Within r2SCAN+rVV10, CrTi2Te6 (space group C2/m) is found to have a states at the Fermi level of 0.25 per eV per atom.

Within HSE06 hybrid DFT, C2H6TeSBr4 (space group P-1) is found to have a calculated band gap of 2.59 eV.

Mg5Pt4Ag (space group P4/mmm) was studied in r2SCAN meta-GGA, where its volume equals 16.0 Å³/atom.

Within r2SCAN meta-GGA, CoNiGa2 (space group Cmcm) is found to have a volume of 11.9 Å³/atom.

Within r2SCAN meta-GGA, Y3Ir9Sn3Si2 (space group P-62m) is found to have a formation energy of -0.75 eV/atom.

Within GW (G0W0 from r2SCAN), Ba3Ti3O6(BO3)2 (space group P-62m) is found to have a calculated band gap of 4.14 eV.

Within r2SCAN meta-GGA, Ti4Rh3Cu4 (space group Immm) is found to have a log moment slope with log volume of 2.88 and a hydrostatic bulk modulus of 181 GPa.

CsAcMnS4 (space group P2_1/m) was studied in r2SCAN+rVV10, where its electron mass (at 19° from [101]) equals 14 m_e, its electron mass (along [10−1]) equals 21 m_e and its electron mass (along b) equals 27 m_e.

Mg5Ag2Ga2 (space group C2/m) was studied in r2SCAN meta-GGA, where its formation energy equals -0.11 eV/atom.

Within r2SCAN+rVV10, Ca2SbS (space group R-3m) is found to have a unscreened plasma energy of free electrons of 3.72 eV, a least unscreened plasma energy over polarisations of 0.18 eV, a lowest plasmon of 2.36 eV, an interband onset of 0.71 eV, a width of clear window above plasmon of 0.00 eV and a sunlight absorbed by an opaque piece of 56 %.

Within r2SCAN meta-GGA, Mg3Rh5B2 (space group P4/mbm) is found to have a formation energy of -0.60 eV/atom.

Within r2SCAN meta-GGA, perovskite PrRhO3 is found to have a bulk modulus of 198 GPa.

Within r2SCAN meta-GGA, Ni5ZnB2 (space group Immm) is found to have a quadrupole coupling size (B) of 0.294 MHz and a highest NQR line (B) of 0.150 MHz.

Ba3LaIrO6 (space group R-3c) was studied in HSE06 hybrid DFT, where its calculated band gap equals 2.92 eV.

Within r2SCAN meta-GGA, La2CoAgIn (space group P4/mmm) is found to have an absorption of a small sphere in water (400 to 700 nm) of 21 μm²/μm³ and an absorption of a small sphere in water (700 to 1350 nm) of 6.8 μm²/μm³.

Within r2SCAN meta-GGA, Hf6N (space group P-31c) is found to have a permittivity at 633 nm (ε1) of 5.7 and a permittivity at 633 nm (ε2) of 19.